Calculated properties

formula & symmetry & theory & remark & result \\
\hline
BaBr$_2$·2H$_2$O & C2/c, No. 15 & r2SCAN & without LO-TO splitting & highest optical phonon frequency at Γ 3560 cm^-1 \\
Mg$_{30}$NiCoO$_{32}$ & P4/mmm, No. 123 & r2SCAN+U and HSE06 & - & static dielectric constant ε$_0$ 10 \\
YScPt2Ga2 & P-3m1 & PBEsol + spin-orbit coupling & - & intrinsic resistivity at 300 K 36 μΩ·cm \\
BaSr3O4 & Pm-3m & r2SCAN & - & mass-specific isochoric heat capacity at 298 K 0.392 J/g·K \\